When the complex formed by Ga-site Mg and Ga-site Mn in gallium nitride (GaN) (charge +1, spin 1, about Cs symmetry) is calculated with r²SCAN on HSE06 geometries, the total gallium spin population is 0.11 electrons, the total magnesium spin population is 0.01 electrons, the total manganese spin population is 1.96 electrons and the total nitrogen spin population is -0.07 electrons.
When SiH₄ at Ni-terminated Ni₂Si(100) (δ phase, b < a < c axis convention) precovered by 2.9 CH₂CHCH₂ per nm² (1.05 nm² cell) is calculated with r²SCAN+rVV10//rev-vdW-DF2 (remark: the same calculation in rev-vdW-DF2 missed its lab check on clean surfaces; the layer rearranges into a higher form than its reference, and a lower one may exist), the adsorption energy, with more negative values meaning stronger binding is -1.52 eV and the change in adsorption energy relative to the clean surface (positive = weaker binding) is 0.49 eV.
We ran r2SCAN on an O atom (bonded to 1 In, 1 Ga and 2 Zn; 2.74 Å from the defect) at interstitial H (charge -1; as H on metal; nearest metals Ga at 1.8 Å, In at 1.9 Å, Ga at 3.1 Å, Ga at 3.3 Å and Ga at 3.3 Å) in amorphous In-Ga-Zn oxide (In:Ga:Zn = 1:3:2) (remark: not checked against measurements; a learned potential made the glass; usually not the lowest form at this charge; includes a lasting rearrangement of the glass; without the cell's charged background, about 0.2 eV higher per unit of positive charge; with the core hole its sign may differ) and found that its ΔEB(O 1s, initial state) with respect to the pristine-film O average is 0.33 eV and its initial-state contribution to the O 1s binding energy shift, referenced to the same atom with no defect present is -0.16 eV.
When the transition state in the aqueous cleavage of the Sn-O bond of Sn(OH)F2-OSn(OH)3 (a cluster model of SnO2) by acid hydrolysis with H3O⁺ (3 further explicit waters, etchant at 1 mol/L, hydrolysis; at this point: Sn-O breaks) is calculated with ωB97M-V/SMD//B3LYP-D4, the Sn-O Wiberg bond order (bond to the leaving group) is 0.04, the intrinsic atomic orbital partial charge on the central tin atom is 2.08 e and the leaving-oxygen IAO charge is -0.88 e.
We ran DD-PBE0 on HSE06 geometries on the complex formed by a Ga antisite on the As site and As-site Te in gallium arsenide (GaAs) (charge 0, spin 1/2, about Cs symmetry, nucleus: As with 4 Ga at 2.46 to 2.47 Å, 3.99 Å from the atom with the most spin) and found that its ⁷⁵As NQCC is 18.7 MHz and its Voronoi spin population of the atom is 0.062 electrons.
We ran RPBE on r²SCAN geometries on Bi on Pd's site in amorphous Pd80Si20 (mean over sites) (remark: not checked against measurements; a learned potential made the glass; sites were chosen for an easy hop of the host's atom) and found that its vacancy-mediated migration barrier into an adjacent Pd vacancy is 0.17 eV.
When gaseous ZrCl3(NMe2) (name: trichloro(dimethylamido)zirconium) is calculated with binary-encounter-Bethe (BEB) theory on G0W0 levels//ωB97X-D3(BJ) (remark: not checked against measurements), the maximum total electron ionization cross section σ_max is 22.7 Å² and the peak position of the electron-impact ionization cross section is 71 eV.
We ran r²SCAN+rVV10 on the reaction Si-N + H2S → Si-SH + H-N of one molecule with one Si-N bond in Si₂N₂O (amorphous) (at one 1.73 Å bond picked as typical, with the attacked Si bonded to 1 O and 3 N, and the leaving N to 3 Si at angles of 108° and 111° to the bond, at the transition state) (remark: a learned potential made the glass; the attacked bond doesn't fully break) and found that its imag. freq. (rest of host fixed) is 1335 cm-1, its Si(attacked)–N(leaving) distance is 1.85 angstrom, its Si(attacked)–S(molecule) distance is 2.26 angstrom, its r(S_mol···H_transferred) is 1.80 angstrom and its distance of the transferred hydrogen atom from the leaving nitrogen atom is 1.34 angstrom.
When a single Nb atom adsorbed on the H-passivated Si(100)-2×1 surface with one H per dimer atom (including any reaction with the surface) is calculated with r²SCAN+rVV10 (remark: this method missed its lab check; an atom lies within the surface; it reacts with the surface, and a lower structure may well be missing), the −E_ads, relative to the free atom (positive for stable adsorption) is 4.08 eV.
When a 2-atom Fe cluster on bare wurtzite ZnO(10-10) is calculated with r²SCAN+rVV10 (remark: this method missed its lab check; reactions weren't searched for, so a lower one may exist), the relative energy of the surface-bond-cleaving geometry versus the lowest-lying intact geometry is -0.57 eV.
When Ga_Al near the Al₂O₃/In₀.₅Ga₀.₅As(001) heterointerface on the cation-terminated face (6.0 Å into the amorphous Al2O3 from interface 2, the lower cation-terminated (001) face of In0.5Ga0.5As against Al2O3, at a site bonded to 5 O) is calculated with HSE06 (remark: one site in one model), the total spin moment in charge state 0 is 0.00 μ_B, the distance from the Ga atom to its nearest bonded neighbor, O, in the 0 charge state is 1.817 angstrom and the IAO charge of the Ga atom, charge state 0 is 1.17 e.
When a Zn atom (bonded to 4 O at 1.92 to 2.00 Å) in amorphous Ga-Zn oxide (Ga:Zn = 1:2) (defect-free, quenched sample 5) is calculated with r²SCAN with semicore states (remark: such values missed their lab check; a learned potential made the glass), the ⁶⁷Zn C_Q is -13.2 MHz.
We ran DD-PBE0 on r²SCAN geometries on an extra molybdenum atom in a low-density model of amorphous SiO₂ (charge +1, Fermi level at mid-gap, mean over cells' lowest sites) (remark: not checked against measurements; the glass is a bond-switching model) and found that its incorporation energy relative to an isolated Mo atom is -1.97 eV.
We ran ωB97X-D3(BJ) on the transition structure for the gas-phase insertion reaction between RhH(CO)₄ and SiCl₂ to give Rh(SiHCl₂)(CO)₄ (singlet path) and found that its magnitude of ν_imag is 341 cm-1, its additional inter-reactant C–Si bond distance is 2.48 angstrom, its Mayer bond order of the additional C–Si bond between the two reactants is 0.39 and its Σq_Hirshfeld (atoms of reactant 1) is 0.22 e.
When the complex formed by Si-site C and Si-site Ga in low quartz (silica) (in its lowest form at each charge) is calculated with r2SCAN (remark: not checked against measurements), the charge-state -1 relaxation volume, Fermi level pinned to the valence band edge is -15.1 Å^3, the relaxation volume of the defect with charge -1, electron chemical potential at the CBM is -30.0 Å^3, the slope of defect formation energy vs. (001) biaxial tensile strain, charge state -1, Fermi level at VBM is 51 meV/%, the lowest slope of formation energy vs. tensile strain among defect orientations, uniaxial stress along [100], charge -1, Fermi level at the valence band maximum is -14 meV/% and the upper limit over orientations of the formation energy vs. tensile strain slope, uniaxial stress along [100], charge -1, Fermi energy at the valence band edge is 54 meV/%.
We ran PBEsol on the clean RuO₂(110) surface with an adsorbed Al_3 cluster (lowest form found, unreacted with the surface) (remark: the same calculation in r2SCAN+rVV10 missed its lab check; rests on an intact structure that is metastable against reacting with the surface; the slab's magnetism may be an artefact) and found that its binding energy per atom relative to isolated adatoms (positive = bound) is 0.24 eV, its reaction energy for cluster(N) → cluster(N−1) + isolated adatom, all adsorbed is -0.39 eV, its energy per atom relative to the bulk metal is -0.98 eV and its binding energy per atom relative to free atoms (positive = bound) is 4.79 eV.
We ran rev-vdW-DF2 on the reaction Rh(CH2CHCH2)(CO)2* → Rh(CH2CHCH)(CO)2* + H* on Rh(100) (remark: it probably has a faster way to split) and found that its length of the breaking C-H bond in the transition state is 1.62 angstrom, its imaginary frequency of the transition state (magnitude, rigid slab) is 782 cm-1, its total net Bader charge of the adsorbed species in the TS geometry is -0.53 e and its zero-point energy contribution to the forward activation barrier is -0.13 eV.
We ran r2SCAN on a Ga atom (bonded to 5 O; to 4 O without the defect; 3.58 Å from the defect) at an O vacancy (charge 0; the missing O was bonded to 1 In, 1 Ga and 1 Zn; nearest metals Ga at 1.5 Å, In at 1.6 Å, Zn at 2.2 Å, Ga at 3.3 Å and Ga at 3.6 Å) in amorphous indium gallium zinc oxide with an atomic ratio of In:Ga:Zn = 1:4:1 (remark: such values missed their lab check; a learned potential made the glass) and found that its gallium-71 quadrupolar coupling C_Q is -22.5 MHz and its quadrupole asymmetry parameter η is 0.49.
When the Ta-doped Σ13 (431)[1̄11] symmetric tilt GB in fcc Cu (substituting for Cu, 3.07 solute atoms per nm²) is calculated with r²SCAN + Landauer transport (remark: this method missed its lab check on pure metals' clean boundaries; may not be converged), the solute contribution to the specific grain boundary resistance is 0.508 fΩ m², the Sharvin-corrected specific resistance is 0.649 fΩ m², the average electron reflection coefficient is 42.9 % and the G/A (Landauer) is 0.6602 ×10¹⁵ S/m².
When Cl at the Σ9 (114)[1-10] symmetric tilt grain boundary in bcc W (substituting on the most open W site, one solute atom per 0.85 nm²) is calculated with r2SCAN (remark: this method missed its lab check; the solute relaxes over 1 Å off that site), the energy change on moving the solute from a substitutional site in bulk W to the segregation site is -2.47 eV.
When a Ga atom (bonded to 4 O; 3.79 Å from the defect) at an O vacancy with one H 2.5 Å away (charge -1; as H on metal; the missing O was bonded to 2 In and 1 Ga; the metals nearest to the vacant site are In at 1.4 Å, Ga at 1.6 Å, In at 2.2 Å, In at 3.2 Å and In at 3.5 Å) in amorphous indium gallium zinc oxide with an atomic ratio of In:Ga:Zn = 10:1:1 is calculated with LAK on r²SCAN geometries (remark: such values missed their lab check; a learned potential made the glass; metals trap two of the electrons, and in HSE06 such forms are almost never as stable as charge +1), the gallium-71 quadrupolar coupling C_Q is 20.0 MHz.
When Ta-site Fe in tantalum hemicarbide (Ta₂C) [P3̄m1] is calculated with RPBE on r²SCAN geometries (remark: not checked against measurements), the defect formation energy of dissolved Fe, chemical potentials fixed by bulk Fe and bulk Ta is 2.21 eV.
When a surface Mo atom (bonded to 10 Mo, and to N of the adsorbate; 0.1 Å above the adsorbate-free surface's top heavy atom; one of 5 alike) beside reacted W(NtBu)2(NMe2)2 (split into C10H24N3W (on Mo) and C2H6N (on Mo)) on pristine Mo(110) (coverage 0.65 per nm²) is calculated with r²SCAN on r²SCAN+rVV10 geometries (remark: other products may be lower), the Bader effective charge of molybdenum in the ground state is 0.21 e, the Bader charge on Mo in the core-hole state, including the charge of the hole is -0.22 e and the difference between the highest and lowest initial-state Mo 3d5/2 shifts of like atoms is 0.23 eV.
We ran LAK on r²SCAN geometries on an O atom (neighbours Zn at 1.96 Å (which has 4 O), Zn at 2.01 Å (4 O), Zn at 2.09 Å (3 O), In at 2.11 Å (5 O); 2.73 Å from the defect) at an O vacancy holding one H (charge -1; as H on metal; the missing O was bonded to 2 In and 2 Zn; nearest metals Zn at 1.8 Å, In at 1.8 Å, Zn at 2.3 Å, In at 2.3 Å and Zn at 3.3 Å) in indium zinc oxide (amorphous, 2 In per 1 Zn) (remark: such values missed their lab check; a learned potential made the glass; the structure isn't a minimum in HSE06; it may ionize in a larger cell; metals trap two of the electrons, and in HSE06 such forms are almost never as stable as charge +1) and found that its ¹⁷O quadrupole coupling constant (C_Q) is 1.24 MHz and its quadrupole asymmetry parameter η is 0.33.